Computed values

Within r2SCAN, an In atom (bonded to 5 O at 2.01 to 2.22 Å) in InGaZnO4 (amorphous, low density, 5.53 g/cm³) (pristine, quenched model 4) (remark: such values missed their lab check, which had only other elements; a learned potential made the glass; the sign means little, as η is near 1) is found to have a quadrupole coupling C_Q of ¹¹⁵In of -267 MHz and a field-gradient asymmetry η of 0.96.